DFT results

We ran HSE06 on Cd<sub>4</sub>Hg<sub>2</sub>S<sub>3</sub>Se<sub>3</sub> (space group P3m1) (pressurized to 1 GPa) and found that its a is 4.240 Å, its lattice constant c is 20.77 Å, its mass per unit volume is 6.080 g cm⁻³, its average nearest-neighbor distance ⟨d<sub>NN</sub>⟩ is 2.573 Å, its smallest first-neighbour distance of selenium is 2.621 Å and its longest Se bond length in the first coordination shell is 2.659 Å. When PtMn<sub>3</sub> (space group Pm-3n) is calculated with PBEsol (remark: not the ground state), the DOS within ~0.2 eV of E<sub>F</sub> is 1.432 states/eV per atom, the electron spin polarization in an energy window around E<sub>F</sub> is 14.06 % and the maximum site-projected spin moment is 0.453 μ_B. Experimentally, PtMn3 (Cu3Au type, Pm-3m) has an ordered moment of 3 μB (for Mn, 77 K, atomically ordered). When HgBaSi (space group P6<sub>3</sub>/mmc) is calculated with HSE06, the DOS within ~0.2 eV of E<sub>F</sub> is 0.155 states/eV per atom. When Zn<sub>3</sub>Mg<sub>2</sub>Se<sub>3</sub>Te<sub>2</sub> (space group R3m) is calculated with PBEsol, the formation energy from the elements is -0.71 eV per atom. We ran LDA on C<sub>5</sub>H<sub>13</sub>Cl<sub>3</sub>N<sub>2</sub>Mn (space group P2<sub>1</sub>) (remark: doubtful: it includes the strain energy of another functional's geometry) and found that its formation energy from the elements is -0.45 eV per atom. When TlAuI<sub>4</sub> (space group C2/m) (pressurized to 0.5 GPa) is calculated with r2SCAN, the a is 8.179 Å, the unit-cell parameter b is 13.98 Å, the lattice constant c is 4.466 Å, the mass per unit volume is 6.279 g cm⁻³, the average nearest-neighbor distance ⟨d<sub>NN</sub>⟩ is 2.811 Å and the smallest first-neighbour distance of iodine is 2.654 Å. When SnMgLi<sub>2</sub>Se<sub>4</sub> (space group I-4) is calculated with r2SCAN, the formation energy from the elements is -1.11 eV per atom. We ran PBEsol on Co<sub>5</sub>MnP (space group P4/mmm) and found that its atomic volume is 10.5 A^3/atom. We ran r2SCAN on ordered Ga<sub>0.625</sub>Al<sub>0.375</sub>As (space group R3m) (uniaxial ε_[11-20] = +1%, ε<sub>⊥</sub> = 0) and found that its computed lowest direct bandgap is 1.112 eV. When ordered In<sub>0.4</sub>Al<sub>0.6</sub>P (space group R3m) (ε<sub>biax</sub> = +1% in the (0001) plane) is calculated with LDA, the computed band gap E<sub>g</sub> is 1.10 eV. We ran PBEsol+DMFT on Al<sub>3</sub>Ga<sub>2</sub>NiSc<sub>3</sub> (space group P-62m) and found that its computed band gap E<sub>g</sub> is 0.00 eV. When NiPt<sub>3</sub>Co<sub>2</sub>Fe<sub>6</sub> (space group Amm2) (ε<sub>biax</sub> = +0.75% in the (100) plane) is calculated with PBEsol, the a is 3.513 Å, the unit-cell parameter b is 5.286 Å, the lattice constant c is 15.78 Å, the mass per unit volume is 12.44 g cm⁻³, the average nearest-neighbor distance ⟨d<sub>NN</sub>⟩ is 2.495 Å and the smallest first-neighbour distance of iron is 2.413 Å. When D019 GaFe<sub>3</sub> (ε<sub>biax</sub> = -3% in the (0001) plane) is calculated with TM, the DOS within ~0.2 eV of E<sub>F</sub> is 0.755 states/eV per atom, the electron spin polarization in an energy window around E<sub>F</sub> is 9.24 % and the maximum site-projected spin moment is 2.145 μ_B. Experiment gives unstrained GaFe3 (Fm-3m) an ordered moment of 1.5 μB (for Fe, 298 K, site A). When fcc gold is calculated with AM05, the DOS within ~0.2 eV of E<sub>F</sub> is 0.282 states/eV per atom and the avg. Fermi velocity v<sub>F</sub> is 13.45 10⁵ m/s. When Al<sub>4</sub>PAsSb<sub>2</sub> (space group I-42m) is calculated with HSE06, the computed lowest direct bandgap is 1.642 eV. We ran TPSS on FeRuBi<sub>2</sub>O<sub>6</sub> (space group C2/m) and found that its magnetic moment per atom is 0.50 μB/atom. When Sn2SiSSe5 (space group P3m1) is calculated with mBEEF, the electron effective mass is 0.54 m0. We ran PBEsol on Al<sub>4</sub>PtNiRh<sub>2</sub> (space group Amm2) (pressurized to 10 GPa) and found that its atomic volume is 12.6 A^3/atom. We ran r2SCAN on A15 trimolybdenum silicide (uniaxial ε_[001] = -4.5%, ε<sub>⊥</sub> = 0) and found that its E<sub>strain</sub> is 53.94 meV per atom and its longitudinal stress in uniaxial tension (+) or compression (−) is -27.69 GPa. We ran MS0 on MnB<sub>4</sub> (manganese tetraboride) (space group Pnnm) (ε<sub>biax</sub> = +2% in the (100) plane) and found that its DOS within ~0.2 eV of E<sub>F</sub> is 0.096 states/eV per atom, its electron spin polarization in an energy window around E<sub>F</sub> is -14.77 % and its maximum site-projected spin moment is 0.656 μ_B. When Ni3AuSn2Sb (space group Cm) (+1% biaxial strain in the (001) plane) is calculated with MACE-MPA-0 (machine-learned potential), the atomic volume is 18.0 A^3/atom. When GePBr (space group P6<sub>3</sub>mc) (pressurized to 3 GPa) is calculated with CHGNet 0.3.0+D3(BJ) (machine-learned potential), the atomic volume is 21.4 A^3/atom. When Y4NO3 (space group Pm-3m) is calculated with SevenNet-l3i5 (machine-learned potential), the lowest zone-center optical phonon frequency (negative if imaginary) is 161.1 cm^-1. We ran PBEsol on CuNiZr<sub>4</sub> (space group I422) and found that its atomic volume is 18.0 A^3/atom.